Computed values

crystal, symmetry, method, average nearest-neighbor distance around Fe (CN = 10) [Å]
RuRhFe₂P₄, Pm, PBEsol, 2.463
Be4Fe3RuSi4, Imm2, r2SCAN, 2.370